DFT-PBEsol gives monoclinic Cs2HSbZn (No. 11) an average distance from Zn to the nearest atom of 1.681 Å.